r²SCAN+D3(BJ)-ATM gives a neutral C interstitial in Cu3Sn (space group I4/mmm) (32-atom cell, Sn-rich) a ΔE_f of 3.2 eV.
DFT (r2SCAN) predicts that the neutral Ir_Sc defect (15-fold site) in Sc3IrO (space group Cmcm) (vs. pure elements, 30 atoms/cell) has a ΔE_f of 1.3 eV.
DFT (PBEsol) gives the neutral V_In defect (site 1 of 5) in In5Al3As8 (space group Pm) (vs. pure elements, 32 atoms/cell) (remark: doubtful) a ΔE_f of 3.1 eV.
DFT (PBEsol) gives a neutral H interstitial in La2AlGe2 (space group P4/mbm) (30-atom cell, from the pure elements) a ΔE_f of -0.3 eV.
PET-OMAD-S (machine-learned potential) gives the neutral V_Nb defect in TaNbC2 (space group R3m) (vs. pure elements, 28 atoms/cell) a ΔE_f of 5.7 eV.
MS-PBEl predicts that a neutral N-on-Ga antisite (site 2 of 3) in InGa5Al2N8 (space group C222) (32-atom cell, from the pure elements) (remark: doubtful: it includes the strain energy of another functional's geometry) has a ΔE_f of 7.0 eV.
DFT (PBEsol) gives the neutral V_Al defect in LaYAl2O6 (space group Imm2) (vs. pure elements, 40 atoms/cell) a ΔE_f of 12.3 eV.
DFT (r2SCAN) predicts that the neutral V_N defect in GaBNP (space group Pmc21) (vs. pure elements, 32 atoms/cell) has a ΔE_f of 2.8 eV.
SCAN predicts that the neutral V_Ni defect in ScNi4Ga (space group F-43m) (vs. pure elements, 24 atoms/cell) (remark: doubtful: it includes the strain energy of another functional's geometry) has a ΔE_f of 1.4 eV.
PET-OMat-S (machine-learned potential) predicts that a neutral N interstitial in Ta2PdC (space group R-3m) (28-atom cell, from the pure elements) has a ΔE_f of 0.0 eV.
r²SCAN-L gives a neutral Sn-on-Rh antisite (9-fold site) in HfRhSn (space group P-62c) (36-atom cell, from the pure elements) (remark: doubtful: it includes the strain energy of another functional's geometry) a ΔE_f of 4.5 eV.
DFT (PBEsol) predicts that the neutral P_V defect in ZnPVO5 (space group C2/c) (vs. pure elements, 32 atoms/cell) (remark: doubtful: the cell's symmetry or starting geometry may have kept it from a lower structure) has a ΔE_f of 4.5 eV.
DFT (PBEsol) predicts that the neutral In_Ag defect (10-fold site) in Au3Ag2In4 (space group P3m1) (vs. pure elements, 36 atoms/cell) has a ΔE_f of -0.7 eV.
SCAN+rVV10 predicts that the neutral V_Ti defect in CaPbTi2O6 (space group Amm2) (vs. pure elements, 30 atoms/cell) (remark: doubtful: it includes the strain energy of another functional's geometry) has a ΔE_f of 14.5 eV.
r²SCAN+D3(BJ)-ATM gives a neutral O vacancy (next to 1 Ir) in Sc2IrInO8 (space group Cmmm) (24-atom cell, from the pure elements) a ΔE_f of 2.0 eV.
hybrid DFT (HSE06) predicts that the neutral V_O defect (site 2 of 3) in La2CoPtO6 (space group P21/c) (vs. pure elements, 40 atoms/cell) (remark: doubtful: it includes the strain energy of another functional's geometry) has a ΔE_f of 2.8 eV.